{"formula": "Pb2PtI6 (lead platinum iodide)", "sg": "C2/m, #12", "xc": "r²SCAN+rVV10", "magnetic moment per atom [μB/atom]": 0.0}
{"formula": "Na2LiAs (sodium lithium arsenide)", "sg": "P63/mmc, #194", "xc": "r²SCAN+rVV10", "magnetic moment per atom [μB/atom]": 0.0}